beta-Ga2O3, Zr(Ga)–H(i) complex, Cs-symmetric center with net charge 0 at a 6-coordinated gallium position by HSE06 at r²SCAN's lattice => mean H–Ga distance over 2 neighbors of the defect H atom in a 80-site cell with one k-point 1.851 angstrom